With r²SCAN+rVV10, we obtain for Sb<sub>3</sub>S<sub>4</sub> (P2<sub>1</sub>/m, #11) a computed band gap of 0.68 eV.
Calculations on CuNiHfO4 (P2/c) with r²SCAN+U yield a magnetic moment per atom of 0.00 μB/atom.
Measurements on Mn3Si (low temperature form, Fm-3m) find a density of 6.71 g/cm³ (pycnometry). Calculations on trimanganese silicide (I4mm, #107) with r2SCAN yield a ρ<sub>calc</sub> of 6.36 g cm⁻³, a cohesive energy per atom of 3.81 eV/atom and a density of states at the Fermi level of 0.609 per eV per atom.
With r2SCAN, we obtain for Na<sub>6</sub>Li<sub>6</sub>Hf<sub>4</sub>Ti<sub>3</sub>S<sub>18</sub> (P-1, #2) (remark: the magnetic order is undecided) a magnetic moment per atom of 0.09 μB/atom.
With r2SCAN, we obtain for half-Heusler TiPtGe (F-43m, #216) a volume per atom of 17.5 Å^3/atom.
With r2SCAN, we obtain for the gallium titanium oxide Ga<sub>2</sub>TiO<sub>4</sub> (P2/m, #10) a computed band gap of 1.81 eV.
Calculations on NiSnSb2 (Immm) with r2SCAN yield a ρ<sub>calc</sub> of 7.32 g cm⁻³, an E<sub>hull</sub> (compound itself excluded from the hull) of 39 meV per atom, a cohesive energy per atom of 3.36 eV/atom and a density of states at the Fermi level of 0.36 per eV per atom.
With r2SCAN, we obtain for BaZnTi₂N₄ (Ama2) a volume per atom of 16.7 Å^3/atom.
With G₀W₀@HSE06 with spin-orbit coupling, we obtain for the cadmium tin arsenide CdSn<sub>2</sub>As (P-3m1, #164) (start: HSE06) an energy margin of the class assignment at the G0W0 level of 0.18 eV.
With r2SCAN, we obtain for the yttrium cobalt titanium nitride YCo<sub>3</sub>Ti<sub>2</sub>N<sub>4</sub> (P2/m, #10) a heat of formation of -0.99 eV/atom.
With r2SCAN, we obtain for the (100) surface of francium silver bismuth bromide Fr<sub>2</sub>AgBiBr<sub>6</sub> (Fm-3m, #225) a surface energy per unit area of 0.19 J/m2.
With r2SCAN, we obtain for intermetallic LaMnNi<sub>2</sub> (P6<sub>3</sub>/mmc, #194) a heat of formation of -0.24 eV/atom.
With r2SCAN, we obtain for the manganese palladium germanide MnPdGe (P-62m, #189) a heat of formation of -0.40 eV/atom.
Calculations on the zirconium ruthenium oxide ZrRuO<sub>4</sub> (Cmmm, #65) with r2SCAN yield a ρ<sub>calc</sub> of 6.03 g cm⁻³, an E<sub>hull</sub> (compound itself excluded from the hull) of 115 meV per atom and a cohesive energy per atom of 6.24 eV/atom.
With r2SCAN, we obtain for Lu<sub>3</sub>Sc<sub>3</sub>V<sub>6</sub>Ge<sub>5</sub>Si (Imm2, #44) a maximum local magnetic moment of 1.88 μB, a net magnetization of 0.00 T and a magnitude of the spin polarisation of the Fermi-level density of states of 0.00 %.
With r2SCAN, we obtain for HfO (P-62m) a bulk modulus B<sub>0</sub> of 225 GPa.
With r2SCAN, we obtain for gadolinium scandate (Cmcm, #63) (remark: the magnetic order is undecided) a maximum local magnetic moment of 6.85 μB, a net magnetization of 0.00 T and an energy of the lowest non-ferromagnetic order relative to the ferromagnetic state of -0.3 meV per magnetic atom.
Calculations on the yttrium oxide Y<sub>4</sub>O<sub>5</sub> (P-3m1, #164) with r2SCAN yield a heat of formation of -3.53 eV/atom.
Calculations on intermetallic AuZn<sub>2</sub>Bi (Cm, #8) with PET-MAD, harmonic, on a structure that the potential relaxed and DFT didn't yield a frequency of the softest zone-centre optic mode with a machine-learning interatomic potential (negative when imaginary) of -6 cm-1, a MLIP highest zone-center phonon frequency without the non-analytical correction of 189 cm-1, a phonon ω<sub>min</sub> over cell-doubling q (ML potential, < 0 if imaginary) of -33 cm-1, a most negative phonon frequency (MLIP, 0 if no imaginary modes) of -33 cm-1 and a maximum phonon frequency (machine-learning potential) of 191 cm-1.
In experiments on VO2 (P21/c), the density is 4.65 g/cm³ (monoclinic, X-ray density). Calculations on monoclinic vanadium dioxide (P2<sub>1</sub>/c, #14) with r²SCAN+U+rVV10 yield a ρ<sub>calc</sub> of 4.68 g cm⁻³.
With r²SCAN+rVV10, we obtain for BiNiO<sub>2</sub>F (Cc, #9) a bulk modulus B<sub>0</sub> of 99 GPa.
With r2SCAN, we obtain for the titanium tungsten nitride TiWN<sub>2</sub> (Pc, #7) a magnetic moment per atom of 0.00 μB/atom.
Calculations on TcAg2Zn (R-3m) with r2SCAN yield a heat of formation of 0.00 eV/atom.
With r²SCAN+rVV10, we obtain for Cu<sub>5</sub>GaO<sub>3</sub>S (Pca2<sub>1</sub>, #29) a magnetic moment per atom of 0.00 μB/atom.
Calculations on intermetallic ScRu<sub>3</sub>Au (P-3m1, #164) with r2SCAN (remark: the magnetic order is undecided) yield a maximum local magnetic moment of 0.43 μB, a net magnetization of 0.00 T, a magnitude of the spin polarisation of the Fermi-level density of states of 0.00 % and an energy of the lowest non-ferromagnetic order relative to the ferromagnetic state of -3 meV per magnetic atom.
With G₀W₀@r²SCAN, we obtain for NaMgSiF<sub>7</sub> (Imma, #74) a computed smallest vertical QP gap minus fundamental QP gap (G₀W₀ without e–h interaction) of 0.00 eV.
Calculations on intermetallic NiPd<sub>5</sub> (P4/mmm, #123) with r2SCAN yield a heat of formation of -0.01 eV/atom.
With r²SCAN+U, we obtain for the magnesium manganese vanadium oxide Mg<sub>6</sub>MnV<sub>2</sub>O<sub>9</sub> (C2/m, #12) a heat of formation of -2.72 eV/atom.
With r2SCAN, we obtain for intermetallic Mn<sub>2</sub>Pt (Cmcm, #63) a magnetic moment per atom of 0.00 μB/atom.
With r2SCAN, we obtain for the (210) surface of radium zirconium fluoride RaZrF<sub>6</sub> (Fm-3m, #225) a surface energy per unit area of 0.32 J/m2.
Calculations on the yttrium iron rhodium germanide Y<sub>2</sub>Fe<sub>3</sub>RhGe<sub>4</sub> (P-4m2, #115) with r2SCAN yield a heat of formation of -0.56 eV/atom.
With r2SCAN, we obtain for the barium strontium arsenide BaSr<sub>2</sub>As<sub>2</sub> (P-3m1, #164) a heat of formation of -1.35 eV/atom.